First-principles data

trigonal I1 P1 Sr2 (#164)
functional: TASK
electron effective mass m*: 0.64 mₑ

orthorhombic Ba1 O2 Zn1 (#63)
functional: LDA
E_f: -2.55 eV/atom

orthorhombic B1 Li1 Ti1 (#63)
functional: r²SCAN
remark: without LO-TO splitting
top zone-centre optical mode: 890 1/cm

monoclinic Ca6 S3 Se1 Te2 (#5)
functional: PBE0-1/3
calculated band gap: 3.83 eV

YAgHfS4 (Imma)
functional: rev-vdW-DF2
calculated lowest direct bandgap: 0.725 eV

AlGa3N3As (Cm)
functional: PBEsol
cell volume per atom: 13.6 Å³ per atom

Ag2PdF3Br (Amm2)
functional: r²SCAN
lowest ω_opt(Γ) (< 0 if imaginary): -31.93 1/cm

Ge4S2SeTe (Cm)
functional: PET-OMAD-S (machine-learned potential)
lowest ω_opt(Γ) (< 0 if imaginary): 56.85 1/cm

orthorhombic Ga1 Li1 S1 Te1 (#24)
functional: PET-OMAD-S (machine-learned potential)
E_f: -0.78 eV/atom

monoclinic Ag2 Ge1 Hg1 S2 Se2 (#5)
functional: MS1
remark: doubtful: the gap is so narrow that the bands may be inverted
electron effective mass m*: 0.06 mₑ

triclinic Ag2 Al2 S1 Se2 Te1 (#1), at 4 GPa
functional: r²SCAN
static dielectric constant: 8.8

rhombohedral ordered BiSe0.5S0.5 (#160)
functional: HSE06
DOS near EF (about ±0.2 eV): 0.317 states/eV per atom
mean magnitude of the group velocity on the Fermi surface: 7.938 10⁵ m/s